## (110) RuAl with 1.0 Cl nm⁻² on its terrace, etch step *RuCl + *Cl → RuCl2(g) (the Ru is an adatom, and takes Cl from the terrace), surface area of 1.00 nm² per cell
r2SCAN+rVV10 results
remark: r2SCAN+rVV10's magnetism here may be an artefact
zero-point energy correction to the barrier height: 0.00 eV

## α-cristobalite SiO2(101) at a hydroxyl coverage of 4.9 nm⁻² (one OH per silanol Si), reaction O-W(NtBu)2(NMe2)* + NH2 → O-W(NtBu)2(NMeCH2)* + NH3 (hydrogen abstraction by a radical; following O-H* + W(NtBu)2(NMe2)2 → O-W(NtBu)2(NMe2)* + HNMe2; the grafted W is bonded to one O of the surface), in-plane supercell area of 1.63 nm²
r2SCAN+rVV10 results
zero-point energy correction to the activation barrier from the adsorbed state: -0.06 eV
ZPE correction to the TS energy (relative to separated reactants): -0.02 eV
vibrational zero-point energy of the separated products relative to the separated reactants: 0.05 eV

## bare β-Si3N4(0001), reaction Ti(NMe2)4 → Ti(NMe2)3* + NMe2* (dissociative adsorption), in-plane supercell area of 1.50 nm²
r2SCAN+rVV10 results
zero-point energy correction to the activation barrier from the adsorbed state: -0.04 eV
ZPE correction to the TS energy (relative to separated reactants): 0.05 eV
change in zero-point energy upon adsorption, before any reaction: 0.09 eV

## hydrogen-passivated Si(100)-2×1 surface with one hydrogen atom on each dimer atom, etch step H2O2(g) → H2O (near the surface, with no covalent bond to it) + O (on the site's neighbour Si and a further Si), with the surface's Si-Si parted (the first reaction of H2O2 near the Si-Si back bond of (*Si)2(*SiH)SiH; biaxially strained by +2%), simulation cell of 1.23 nm²
r2SCAN+rVV10 results
ZPE correction to the activation energy from the adsorbed state: -0.05 eV
zero-point energy correction to the TS energy with respect to the isolated reactants: -0.03 eV
ΔE_ZPE of adsorption into the pre-reaction state: 0.03 eV
ΔE_ZPE for forming the product from the separated reactants: 0.05 eV

## Ge(001)-(2×1) with all other surface sites capped by H, reaction CH3* + H* → CH4(g) (recombinative desorption) at facing atoms of two dimer rows (Ge-CH3 and Ge-H), A = 2.56 nm² per surface cell
r2SCAN+rVV10 results
ΔZPE‡: -0.07 eV
change in the reaction energy on including ZPE, with the products fully separated: 0.02 eV

## AlN(0001) under H coverage, reaction N2H4(g) + H* → N2H3* + H2(g) (exchange with a surface group; the molecule's H atom bonds to the surface group's H atom, and the rest of the molecule stays on the surface) at a surface Al atom, 3/4 of top-layer atoms capped by H, 1.00 nm² supercell
r2SCAN+rVV10 results
zero-point energy correction to the activation barrier from the adsorbed state: -0.11 eV
ZPE correction to the TS energy (relative to separated reactants): 0.02 eV

## uncovered Co(0001) surface, reaction Me* + H* → CH4 (ligand's removal by adsorbed hydrogen; following CH4 → Me* + H*), A = 0.84 nm² per surface cell
r2SCAN+rVV10 results
ΔZPE‡: -0.03 eV
change in the reaction energy on including ZPE, with the products fully separated: 0.09 eV

## bare RuO2(110), etch step NF3(g) → F (on 1 Ru) + NF2 (on 1 Ru) (NF3 breaking its N-F bond), 1.18 nm² cell
r2SCAN+rVV10 results
remark: r2SCAN+rVV10's magnetism here may be an artefact
zero-point correction to the activation barrier from the adsorbed state: -0.04 eV
ZPE correction to the transition-state energy (vs. separated reactants): 0.02 eV
ZPE correction to E_ads before reaction: 0.05 eV
reaction ZPE change, ΔZPE_rxn (product minus separated reactants): 0.05 eV

## H-covered (0001) surface of GaN, reaction N2H4(g) + H* → N2H3* + H2(g) (exchange with a surface group; the molecule's H atom bonds to the surface group's H atom, and the rest of the molecule stays on the surface) at a surface Ga atom, θ_H = 0.75 ML, cell area 1.05 nm²
r2SCAN+rVV10 results
zero-point correction to the reaction barrier measured from an intermediate state: -0.18 eV
ZPE correction to the transition state energy, referenced to the separated reactants: -0.06 eV
ZPE(adsorbed state before reaction) − ZPE(separated reactants): 0.10 eV
zero-point vibrational contribution to the energy of reaction, from isolated reactants to isolated products: -0.16 eV

## hydroxylated α-Al2O3(0001) surface bearing 15.3 bridging OH per nm², reaction O-AlMeCl* + O → O-AlCl(CH2)* + OH (hydrogen abstraction by a radical; following O-H* + AlMe2Cl → O-AlMeCl* + CH4; the grafted Al is bonded to one O and two OH of the surface), in-plane supercell area of 1.37 nm²
r2SCAN+rVV10 results
zero-point energy correction to the activation barrier from the adsorbed state: -0.06 eV
ZPE correction to the TS energy (relative to separated reactants): -0.03 eV
vibrational zero-point energy of the separated products relative to the separated reactants: -0.11 eV

## uncovered Cu(111) surface, reaction ZnEt* → Zn* + Et* (further dissociation; following ZnEt2 → ZnEt* + Et*; the grafted Zn is bonded to three Cu of the surface), A = 0.88 nm² per surface cell
r2SCAN+rVV10 results
remark: other bonds change too
ΔZPE‡: -0.05 eV
ZPE contribution to the reaction energy ΔE: -0.04 eV

## uncovered InP(110) surface, reaction Ti(NMe2)4 → Ti(NMe2)3* + NMe2* (dissociative adsorption), A = 1.47 nm² per surface cell
r2SCAN+rVV10 results
remark: the saddle covers only a later part of the step; the saddle may be that of another motion
zero-point energy correction to the activation energy from the adsorbed state: 0.00 eV
ZPE correction to the transition state energy, referenced to the separated reactants: 0.02 eV

## clean rutile SnO2(110) surface, etch step NF3(g) → 2 F (each on 1 Sn) + NF (on 1 O) (NF3 breaking its N-F bond), simulation cell of 1.29 nm²
r2SCAN+rVV10 results
remark: sensitive to the slab's thickness
ZPE correction to the activation energy from the adsorbed state: -0.01 eV
zero-point energy correction to the TS energy with respect to the isolated reactants: 0.01 eV
ΔE_ZPE of adsorption into the pre-reaction state: 0.02 eV
ΔE_ZPE for forming the product from the separated reactants: 0.00 eV

## InGaZnO4 (amorphous, OH coverage 6.9 nm⁻²), reaction OH* + NH3 → NH2* + H2O (surface group's replacement), in-plane supercell area of 1.16 nm²
r2SCAN+rVV10 results
remark: one patch of a glass that a learned potential made
zero-point energy correction to the activation barrier from the adsorbed state: 0.00 eV
ZPE correction to the TS energy (relative to separated reactants): 0.12 eV
change in zero-point energy upon adsorption, before any reaction: 0.12 eV
vibrational zero-point energy of the separated products relative to the separated reactants: -0.04 eV

## (2×1) Si0.5Ge0.5(100) with one hydrogen atom chemisorbed on each atom of the surface dimers, etch step (*Ge)(*Si)(*SiH)Ge(OH) + H2O(g) + H2O(g) → (*Si)(*SiH)Ge(OH)2 + *GeH + H2O(g) (H2O breaking the Ge-Ge back bond, with a second H2O as the proton's relay), reacting Ge (pre-reaction bonds Ge–O 1.81, Ge–Si 2.40/2.47, Ge–Ge 2.45 Å), 2.45 Å bond broken, 1.22 nm² slab cell
r2SCAN+rVV10 results
remark: one random arrangement of the alloy
ZPE correction to the activation energy from the adsorbed state: -0.15 eV
zero-point energy correction to the TS energy with respect to the isolated reactants: 0.04 eV
ZPE contribution to E_coads of both molecules before reaction: 0.19 eV
vibrational zero-point energy of the separated products relative to that of the separated reactants: 0.01 eV

## clean m-WO3(001), etch step *W + *OH + HF(g) → *W-F + H2O(g) (HF turning OH into H2O; once the site has reacted with 1 HF), surface area of 1.08 nm² per cell
r2SCAN+rVV10 results
zero-point correction to the activation barrier from the adsorbed state: -0.02 eV
ZPE correction to the transition-state energy (vs. separated reactants): 0.06 eV
ZPE correction to E_ads before reaction: 0.07 eV
difference in zero-point vibrational energy between the separated products and the separated reactants: 0.03 eV

## otherwise uncovered (11-20) surface of InN, reaction NH3(g) + CH3* → NH2* + CH4(g) (exchange with a surface group; the molecule's H atom bonds to the surface group's C atom, and the rest of the molecule stays on the surface) at a surface In atom, neighbouring N atom carrying H, lateral cell area 1.40 nm²
r2SCAN+rVV10 results
zero-point energy correction to the activation energy from the adsorbed state: -0.16 eV
ZPE correction to the transition state energy, referenced to the separated reactants: -0.05 eV
ZPE(adsorbed state before reaction) − ZPE(separated reactants): 0.12 eV
zero-point vibrational contribution to the energy of reaction, from isolated reactants to isolated products: 0.02 eV

## clean rutile GeO2(110) surface, etch step NF3(g) → F (on 1 Ge) + NF2 (on 1 O) (NF3 breaking its N-F bond), simulation cell of 1.07 nm²
r2SCAN+rVV10 results
remark: sensitive to the slab's thickness
ZPE correction to the activation energy from the adsorbed state: -0.01 eV
zero-point energy correction to the TS energy with respect to the isolated reactants: 0.01 eV
ΔE_ZPE of adsorption into the pre-reaction state: 0.02 eV
ΔE_ZPE for forming the product from the separated reactants: 0.04 eV

## hydroxylated m-HfO2(-111) slab carrying 2.3 terminal OH and 2.3 bridging OH groups per square nanometre, reaction O-InMe2* + H2O → O-InMe(OH)* + CH4 (co-reactant's ligand exchange; following O-H* + InMe3 → O-InMe2* + CH4; the grafted In is bonded to one O and one OH of the surface), in-plane supercell area of 1.31 nm²
r2SCAN+rVV10 results
zero-point energy correction to the activation barrier from the adsorbed state: -0.11 eV
ZPE correction to the TS energy (relative to separated reactants): 0.00 eV
change in zero-point energy upon adsorption, before any reaction: 0.11 eV
vibrational zero-point energy of the separated products relative to the separated reactants: 0.07 eV

## (110) surface of ZnF2, ligand transfer F* + SiCl(CH3)3 → Cl* + SiF(CH3)3, which hands Cl to a top Zn atom (originally bonded to 5 F), surface area of 1.65 nm² per cell
r2SCAN+rVV10 results
zero-point correction to the activation barrier from the adsorbed state: -0.02 eV
ZPE correction to the transition-state energy (vs. separated reactants): -0.02 eV
ZPE correction to E_ads before reaction: 0 eV
difference in zero-point vibrational energy between the separated products and the separated reactants: 0.01 eV

## F-terminated β-Ga2O3(010) (11.6 F/nm²), ligand transfer F* + B(NMe2)3 → NMe2* + BF(NMe2)2, which hands NMe2 to a top Ga atom (originally bonded to 3 F and 2 O), surface area of 1.37 nm² per cell
r2SCAN+rVV10 results
remark: the surface is metastable, as it has a lower form
zero-point correction to the activation barrier from the adsorbed state: -0.01 eV
ZPE correction to the transition-state energy (vs. separated reactants): -0.02 eV
ZPE correction to E_ads before reaction: 0 eV
difference in zero-point vibrational energy between the separated products and the separated reactants: 0.00 eV

## bare Ir(111), reaction F* + SiMe3* → SiMe3F (ligand's removal by a reducing agent's fragment; following SiMe3F → SiMe3* + F*; the grafted Si is bonded to one Ir of the surface), 1.02 nm² cell
r2SCAN+rVV10 results
ΔZPE‡: -0.01 eV

## clean m-ZrO2(001), etch step Br2(g) → Br (on 1 O) + Br (on 2 Zr), with the surface's O-Zr and Zr-O formed, and O-Zr and Zr-O parted (Br2 breaking its Br-Br bond), surface area of 1.07 nm² per cell
r2SCAN+rVV10 results
remark: the saddle covers only a later part of the step; the saddle may be that of another motion; the surface is metastable, as it has a lower form
ZPE(TS) − ZPE(IS), with IS the start of the reaction path: 0.00 eV
ZPE correction to the transition-state energy (vs. separated reactants): 0.03 eV

## GaF3(01-12) at its fivefold site, ligand transfer F* + SiCl4 → Cl* + SiFCl3, which hands Cl to a top Ga atom (originally bonded to 5 F; already with 1 Cl in place of as many F), 2.01 nm² cell
r2SCAN+rVV10 results
remark: other bonds change too; the saddle covers only a later part of the step
ZPE(TS) − ZPE(IS), with IS the start of the reaction path: -0.01 eV
ZPE correction to the transition-state energy (vs. separated reactants): 0.04 eV

## six-coordinate site of α-AlF3(01-12), ligand transfer F* + Ga(CH3)3 → CH3* + GaF(CH3)2, which hands CH3 to a top Al atom (originally bonded to 6 F), surface area of 1.92 nm² per cell
r2SCAN+rVV10 results
remark: the saddle may be that of another motion
zero-point correction to the activation barrier from the adsorbed state: -0.07 eV
ZPE correction to the transition-state energy (vs. separated reactants): 0.05 eV

## bare anatase TiO2(101), reaction SiH3(NiPr2) → SiH3* + NiPr2* (dissociative adsorption), 1.16 nm² cell
r2SCAN+rVV10 results
zero-point energy correction to the activation barrier from the adsorbed state: -0.03 eV
ZPE correction to the TS energy (relative to separated reactants): -0.01 eV
change in zero-point energy upon adsorption, before any reaction: 0.02 eV
ZPE(product) − ZPE(separated reactants): 0.01 eV

## clean ZnS(110) in the B3 (zinc-blende) structure, etch step *SH + *SH → *S + H2S(g) (H2S forming from SH and a neighbouring SH; once the site has reacted with 2 HBr), surface area of 1.22 nm² per cell
r2SCAN+rVV10 results
remark: the initial surface may have a lower form
zero-point energy correction to the barrier height: -0.03 eV
ZPE correction to the reaction energy with products fully separated: -0.07 eV

## Ru(10-10) with 1.1 O per nm² on its terrace, etch step *RuO3 + *O → RuO4(g) (the Ru is an adatom, and takes O from the terrace), 0.92 nm² cell
r2SCAN+rVV10 results
remark: r2SCAN+rVV10's magnetism here may be an artefact; the saddle may be that of another motion
zero-point energy correction to the barrier height: -0.02 eV

## (0001) surface of LaF3, ligand transfer F* + B(OCH3)3 → OCH3* + BF(OCH3)2, which hands OCH3 to a top La atom (originally bonded to 9 F), surface area of 1.33 nm² per cell
r2SCAN+rVV10 results
remark: the saddle covers only a later part of the step
zero-point correction to the activation barrier from the adsorbed state: -0.01 eV
ZPE correction to the transition-state energy (vs. separated reactants): 0.04 eV

## otherwise H-covered diamond(111), reaction B(CH3)3(g) → B(CH3)2* + CH3* (dissociative adsorption) at two neighbouring top atoms (bare C and bare C), 0.88 nm² cell
r2SCAN+rVV10 results
zero-point energy correction to the activation energy from the adsorbed state: 0.00 eV

## (100) surface of LiF, ligand transfer F* + SiHCl3 → Cl* + SiHFCl2, which hands Cl to a top Li atom (originally bonded to 5 F), surface area of 1.18 nm² per cell
r2SCAN+rVV10 results
remark: the saddle may be that of another motion
zero-point correction to the activation barrier from the adsorbed state: 0.02 eV
ZPE correction to the transition-state energy (vs. separated reactants): 0.03 eV

## unpassivated InAs(110) surface, etch step PF3(g) → F (on 1 In) + PF2 (on 1 As) (PF3 breaking its P-F bond), simulation cell of 1.57 nm²
r2SCAN+rVV10 results
remark: the saddle may be that of another motion
ZPE correction to the activation energy from the adsorbed state: -0.04 eV
zero-point energy correction to the TS energy with respect to the isolated reactants: -0.01 eV